According to r2SCAN on r2SCAN+rVV10 geometries, a surface Mo atom (bonded to O and 10 Mo, and to Cl of the adsorbate; 1.1 Å below the adsorbate-free surface's top heavy atom) beside reacted AlMe2Cl (split into CH3AlCl (on Mo and O) and CH3 (on Mo)) on Mo(110) with half a monolayer of O adsorbed at three-fold hollows in a (2×1) pattern (adsorbed at a surface density of 0.89 × 10¹⁴ per cm²) (remark: other products may be lower) has a Bader charge on Mo in the ground state of 0.30 e and a Q_Bader of Mo (final state, incl. core-hole charge) of -0.13 e.

At the r²SCAN level, Mo migration by the vacancy mechanism in NbN (P-6m2) (on Nb's site, paired with a vacancy of Nb) shows a net atomic charge of Mo from Bader analysis, lowest-energy state of 1.26 e, a magnetic moment of Mo in the lowest-energy state of 0.0 μ_B, a ground-state relaxation volume of -6.5 Å^3 and a minimum Mo-N distance in the ground state of 2.13 Å.

According to r²SCAN, the (O_S + V_Mo) complex in 2H-MoS₂ (2H stacking, cell parameters taken from experiment, defect charge -2) has a partial charge q from Bader analysis of one Mo atom 4.2 Å away from the defect center, the higher in signed value of 2 types there of 1.27 e.

According to r2SCAN on r2SCAN+rVV10 geometries, a Mo atom (bonded to 2 O and 2 Cl, and to Ru of the surface) of intact adsorbed MoO2Cl2 on uncovered (0001) face of ruthenium (adsorbed at a surface density of 0.99 × 10¹⁴ per cm²) (remark: partly dissociated, with a bond stretched by over 18%; at best metastable, as a reacted form is lower) has a Bader charge on Mo in the ground state of 1.73 e, a Q_Bader of Mo (final state, incl. core-hole charge) of 1.32 e and an adsorbate Bader electron gain in the core-hole state (overstates charge transfer) of 1.16.

At the r2SCAN on r2SCAN+rVV10 geometries level, a Mo atom (bonded to O and 4 Cl, and to O of the surface) of intact adsorbed MoOCl4 on amorphous HfO2 with 6.7 OH per nm² (coverage 0.84 per nm²) (remark: one small patch, and a learned potential made the glass; at best metastable, as a reacted form is lower; a bond of the surface opens; less sure, as electrons probably drifted into a level that the hole pulls down) shows a Q_Bader of Mo (final state, incl. core-hole charge) of 2.10 e and an adsorbate Bader electron gain in the core-hole state (overstates charge transfer) of 0.55.